Computed values

* ML MoSi2N4 in contact with Ti(0001): r2SCAN+rVV10 with HSE06 band edges (remark: this method failed a lab check: a barrier's change between two contacts, against spectra) n-type SBH 0.196 eV, p-type SBH 2.181 eV
* a-Ge0.9Mg0.1O1.9/Ga2AsP stack: r2SCAN with hybrid band edges (remark: a learned potential made the glass; this method failed its lab check) electron barrier height -0.108 eV, hole barrier height 4.573 eV
* corundum-type Al2O3(11−20) with a Ga(010) overlayer: r2SCAN+rVV10 with HSE06 band edges n-type SBH 3.20 eV
* Ag/F-terminated diamond(110) Schottky contact: r2SCAN with HSE06 band edges (remark: this method failed its lab check) n-type SBH 0.66 eV, p-type SBH 4.63 eV
* Nb3Pt/Ge(111) Schottky contact: r2SCAN with HSE06 band edges (remark: this method failed its lab check) n-type SBH 0.70 eV, p-type SBH -0.04 eV
* LaMg(100) [Pm-3m]/HfO2(111) [P21/c] contact: r2SCAN+rVV10 with HSE06 band edges (remark: this method failed a lab check: a barrier's change between two metals on one substrate) n-type SBH 0.96 eV, p-type SBH 4.70 eV
* Pt3Ga/ZnO(000-1) Schottky contact: r2SCAN with HSE06 band edges (remark: this method failed its lab check) n-type SBH 0.12 eV, p-type SBH 2.37 eV
* TaN/O-terminated diamond(111) Schottky contact: r2SCAN with HSE06 band edges (remark: this method failed its lab check) n-type SBH 3.08 eV, p-type SBH 2.22 eV
* P63/mmc Tb(0001) on Pnma Zr3N4(100): r2SCAN+rVV10 with HSE06 band edges (remark: this method failed a lab check: a barrier's change between two metals on one substrate; 4f levels left out) n-type SBH 0.09 eV, p-type SBH 1.87 eV
* PdZn/c-BN(110) Schottky contact: r2SCAN with HSE06 band edges (remark: this method failed its lab check) n-type SBH 2.40 eV, p-type SBH 3.38 eV
* AuSn/Ga2AsSb(001) Schottky contact: r2SCAN with HSE06 band edges (remark: this method failed its lab check) n-type SBH 0.31 eV, p-type SBH 0.11 eV
* a-Si0.8Al0.2O1.38N0.35/4H-SiC stack: r2SCAN with hybrid band edges (remark: a learned potential made the glass; this method failed a lab check: barrier for electrons) electron barrier height 2.269 eV
* Pt(111) [Fm-3m]/AlN(11-20) [P63mc] contact: r2SCAN+rVV10 with HSE06 band edges (remark: this method failed a lab check: a barrier's change between two metals on one substrate) n-type SBH 3.42 eV, p-type SBH 2.23 eV; vs expt.: Pt on AlN: Schottky barrier for electrons 0.9 eV (film, 293 K, apparent barrier, ideality factor 5.5, inhomogeneous interface, 2 nm GaN cap, Si-doped, I-V)
* P-31m Ta2N(10-10) on Pmc21 AlInN2(010) [wurtzite (10-10)]: r2SCAN+rVV10 with HSE06 band edges (remark: this method failed a lab check: a barrier's change between two metals on one substrate) n-type SBH -0.02 eV, p-type SBH 2.53 eV
* Y2SiO5(001) with a Ni(111) overlayer: r2SCAN+rVV10 with HSE06 band edges n-type SBH 3.48 eV
* Cu3Sn(100) [Pmmn]/AgYTe2(100) [P-421m] contact: r2SCAN+rVV10 with HSE06 band edges (remark: this method failed a lab check: a barrier's change between two metals on one substrate) n-type SBH 0.95 eV, p-type SBH 0.49 eV